Computed values

[PBE0-D3(BJ)//ωB97X-D3(BJ)] the reactant complex of the gas-phase reaction MoCl5 + SiF(OH)(OSiH3)2 → Mo(OSiF(OSiH3)2)Cl4 + HCl, doublet; second reactant: a molecular model of a silanol beside a fluoride; surface modeled: silica (remark: not checked against measurements): enthalpy change from the free reactants at 298 K = -63.3 kJ/mol
[ωB97M-V//ωB97X-D3(BJ) (ωB97X-V for some structures)] intermediate species in the vapor-phase ligand exchange of MoI4 with BH3 producing MoHI3 and BH2I, triplet, with both the old and the new bonds (remark: not checked against measurements): enthalpy change from the free reactants at 298 K = -78.8 kJ/mol
[PW6B95-D3(BJ)//ωB97X-D3(BJ)] encounter complex in the gas-phase protolytic reaction of TaI5 with HCOOH yielding Ta(HCOO)I4 and HI, singlet (remark: not checked against measurements): enthalpy change from the free reactants at 298 K = -71.1 kJ/mol
[PW6B95-D3(BJ)//ωB97X-D3(BJ)] product complex of the gas-phase ligand exchange Pt(MeCp)(CH3)3 + AlH3 → PtH(CH3)3 + AlH2(MeCp), singlet (remark: not checked against measurements): enthalpy change from the free reactants at 298 K = -133.7 kJ/mol